Calculated properties

Compound	Space group	System	Theory	Remark	Result
ordered MgSe0.5S0.5	Pca21, no. 29	m/n superlattice, m = 2, n = 2	DFT-PBEsol	doubtful	harmonic mean of the directional hole effective masses 0.656 m₀
AlTa2W	P4/mmm, no. 123	-	DFT (LDA)	-	computed energy gap 0.00 eV
CoCu2La2NiSi4	P21/m, no. 11	m/n superlattice, m = 2, n = 2	DFT-PBEsol	-	atomic volume 16.1 Å3/atom
CuLiRu2Sc4	P4/nmm, no. 129	m/n superlattice, m = 2, n = 2	DFT-r2SCAN	-	formation energy -0.43 eV/atom